[the Bethe-Salpeter equation (on r2SCAN's bands)] RbKSe (space group Pnma): lowest singlet exciton binding energy from the Bethe–Salpeter equation = 0.401 eV, energy offset ΔE of the lowest optically bright exciton from the lowest singlet state = 21 meV
[DFT (PBEsol)] WC-type osmium monoboride: ω_log = 27.9 meV, λep⟨(ħω)²⟩ = 510 meV²